- a-HfO2 with a surface OH coverage of 6.7 per nm², trimethylindium adsorbed on a full inhibitor layer of aniline (bound by aniline + OH* → C6H6N* + H2O; 4.2 per nm²), 1.19 nm² cell: ωB97M-V//r2SCAN+rVV10 (remark: not checked against measurements; one patch of a glass that a learned potential made) energy of molecular adsorption, with negative values meaning bound -0.72 eV
- a-SiO2 with a surface OH coverage of 4.1 per nm², MoCl5 adsorbed on a full inhibitor layer of (dimethylamino)dimethyl(octyl)silane (bound by SiMe2(nOct)(NMe2) + H* → SiC10H23* + C2H7N; 2.8 per nm²), less one molecule per cell,, 1.45 nm² cell: optB88-vdW//r2SCAN+rVV10 (remark: not checked against measurements; a better pose may have been missed; one patch of a glass that a learned potential made; the reference layer relaxed to a lower form; the slab has a lower form) energy of molecular adsorption, with negative values meaning bound -0.89 eV
- amorphous MoO3 with 4.1 OH/nm² (model of the native oxide on Mo), HfCl4 adsorbed on a full inhibitor layer of ethanol (bound by EtOH + OH* → C2H5O* + H2O; 3.4 per nm²), less one molecule per cell,, 1.46 nm² cell: HSE06-D3(BJ)//r2SCAN+rVV10 (remark: not checked against measurements; one patch of a glass that a learned potential made) energy of molecular adsorption, with negative values meaning bound -1.40 eV
- a-Al2O3 with a surface OH coverage of 7.2 per nm², MoO2Cl2 adsorbed on a full inhibitor layer of (dimethylamino)dimethyl(octyl)silane (bound by SiMe2(nOct)(NMe2) + H* → SiC10H23* + C2H7N; 2.7 per nm²), less one molecule per cell,, 1.11 nm² cell: ωB97M-V//r2SCAN+rVV10 (remark: not checked against measurements; it binds more strongly between the inhibitors; one patch of a glass that a learned potential made; the slab has a lower form) energy of molecular adsorption, with negative values meaning bound -0.54 eV
- amorphous-like RuO2 layer on Ru(0001) with 3.8 surface OH per nm² (modelling Ru's native oxide), bis(ethylcyclopentadienyl)ruthenium adsorbed on a full inhibitor layer of pyridine (bound by pyridine → pyridine*; 1.9 per nm²), less one molecule per cell,, 1.57 nm² cell: rev-vdW-DF2//r2SCAN+rVV10 (remark: not checked against measurements; its electronic state is in doubt; one patch of a glass that a learned potential made) energy of molecular adsorption, with negative values meaning bound -1.23 eV
- 0.25 ML O(hcp)/Ru(0001) in the (2×2) phase, bis(ethylcyclopentadienyl)ruthenium adsorbed on a full inhibitor layer of butanethiol (bound by BuSH → C4H9S* + ½ H2; 5.7 per nm²), 1.76 nm² cell: optB88-vdW//r2SCAN+rVV10 (remark: not checked against measurements) energy of molecular adsorption, with negative values meaning bound -0.66 eV
- bare Cu(111), dimethylbis(methylcyclopentadienyl)hafnium adsorbed on a full inhibitor layer of butanethiol (bound by BuSH → C4H9S* + ½ H2; 6.1 per nm²), 1.48 nm² cell: optB88-vdW//r2SCAN+rVV10 (remark: not checked against measurements) energy of molecular adsorption, with negative values meaning bound -0.68 eV
- bare C54-TiSi2(001) slab, tetrakis(dimethylamido)hafnium adsorbed on a full inhibitor layer of (dimethylamino)trimethylsilane (bound by SiMe3(NMe2) → SiC3H9* + C2H6N*; 1.3 per nm²), less one molecule per cell,, 1.57 nm² cell: optB88-vdW//r2SCAN+rVV10 (remark: not checked against measurements; includes a rearrangement of the surface; the slab has a lower form) energy of molecular adsorption, with negative values meaning bound -3.31 eV
- (2×1) oxygen-covered Mo(110) surface (½ ML in threefold sites), MoCl5 adsorbed on a full inhibitor layer of (dimethylamino)trimethylsilane (bound by SiMe3(NMe2) → SiC3H9* + C2H6N*; 1.1 per nm²), 1.82 nm² cell: optB88-vdW//r2SCAN+rVV10 (remark: not checked against measurements) energy of molecular adsorption, with negative values meaning bound -2.52 eV
- bare W(110) slab, trichloro(cyclopentadienyl)hafnium adsorbed on a full inhibitor layer of butanethiol (bound by BuSH → C4H9S* + ½ H2; 6.1 per nm²), 1.48 nm² cell: optB88-vdW//r2SCAN+rVV10 (remark: not checked against measurements) energy of molecular adsorption, with negative values meaning bound -0.44 eV
- a-WO3 with 4.1 OH/nm² (W native oxide model), dicarbonyl(methylcyclopentadienyl)(nitrosyl)molybdenum adsorbed, 1.46 nm² cell: r2SCAN+rVV10 (remark: not checked against measurements; one patch of a glass that a learned potential made) energy of molecular adsorption, with negative values meaning bound -0.87 eV
- bare TiN(100), tricarbonyl(trimethylenemethane)ruthenium adsorbed on a full inhibitor layer of butanoic acid (bound by nPrCOOH → C4H7O2* + ½ H2; 5.6 per nm²), less one molecule per cell,, 1.78 nm² cell: rev-vdW-DF2//r2SCAN+rVV10 (remark: not checked against measurements; its electronic state is in doubt) energy of molecular adsorption, with negative values meaning bound -0.33 eV
- 2×1-reconstructed Ge(100) with both atoms of each dimer terminated by one H apiece, tetrakis(dimethylamido)hafnium adsorbed, 1.28 nm² cell: ωB97M-V//r2SCAN+rVV10 (remark: not checked against measurements) energy of molecular adsorption, with negative values meaning bound -0.81 eV
- bare WC(0001), ending in W, HfCl4 adsorbed on a full inhibitor layer of (dimethylamino)trimethylsilane (bound by SiMe3(NMe2) → SiC4H12N* + CH3*; 1.1 per nm²), 0.88 nm² cell: rev-vdW-DF2//r2SCAN+rVV10 (remark: not checked against measurements) energy of molecular adsorption, with negative values meaning bound -1.77 eV
- 2×1-reconstructed Si(100) with both atoms of each dimer terminated by one H apiece, bis(tert-butylimido)bis(dimethylamido)molybdenum adsorbed, 2.36 nm² cell: HSE06-D3(BJ)//r2SCAN+rVV10 (remark: not checked against measurements) energy of molecular adsorption, with negative values meaning bound -0.84 eV
- bare Pt(111) slab, (cyclopentadienyl)tris(dimethylamido)hafnium adsorbed, 1.07 nm² cell: rev-vdW-DF2//r2SCAN+rVV10 (remark: this method missed its lab check on desorption; its electronic state is in doubt) energy of molecular adsorption, with negative values meaning bound -2.57 eV